GGA-PBEsol run on SnS-type PbSnSeTe monolayer in which Sn and Se sit on the upper side and Pb and Te on the lower side, relaxed from a polar start (remark: not checked against measurements) finished: mean effective charge of a metal cation over its polar off-centre shift = 4.9 e